compound, system, functional, remark, "mean cation Bader charge in cation layer 1 (counted from the surface, mean of both faces) [e]"
M-phase (P21/c) HfO2 (001) film with 2 layers of metal ions and vacuum on both sides, "2 O per face in a 26 Å² surface unit cell, each replaced with 2 F", r²SCAN+rVV10, not checked against measurements, 2.75